First-principles data

Within r²SCAN, FeTa [No. 221] is found to have a computed band gap of 0.00 eV.
A neutral Si vacancy (site 9 of 9) in ordered Ge₀.₁Si₀.₉ [No. 8] (Si-rich environment, 30 atoms per supercell) was studied in PET-OMAD-S (machine-learned potential), where its E_f equals 2.93 eV.
The (001) surface of orthorhombic LaScO3 [Pnma] (5.6 Å film) was studied in GGA-PBEsol, where its surface energy σ equals 1.21 J/m^2.
Within DFT-LDA, Mn substituting for Fe in Cr3Fe3Ir2 [P-6m2] (1 in 9) (remark: doubtful) is found to have a lattice parameter a of 5.089 angstrom, a unit-cell parameter c of 4.012 angstrom, an average distance from the impurity site to the 12 nearest atoms of 2.513 angstrom and a volumetric strain based on volume per atom of 0.161 %.
ordered Mg₀.₂Cd₀.₄Hg₀.₄S₀.₄Te₀.₆ [No. 8] was studied in DFT-LDA, where its enthalpy of formation equals -0.48 eV atom⁻¹.
Within GGA-PBEsol, Al₂B₄NP₅ [No. 8] (remark: doubtful: it includes the strain energy of another functional's geometry) is found to have an energy relative to the composition-weighted average of Al₆P₅N and B₆P₅N in their P31m forms of 76.87 meV atom⁻¹.
A (0001)-oriented surface of Co₂Ru [No. 164] (thickness t = 6.1 Å) was studied in GGA-PBE (remark: not the ground state; doubtful: it includes the strain energy of another functional's geometry), where its surface energy σ equals 2.36 J/m^2.
Within GGA-PBE, Sn replacing In in ordered In₀.₂Ga₀.₂Al₀.₆As [No. 160] (1 of 4 replaced) is found to have a lattice parameter a of 4.124 angstrom, a unit-cell parameter c of 50.65 angstrom, an average distance from the impurity site to the 4 nearest atoms of 2.661 angstrom and a volumetric strain based on volume per atom of 0.728 %.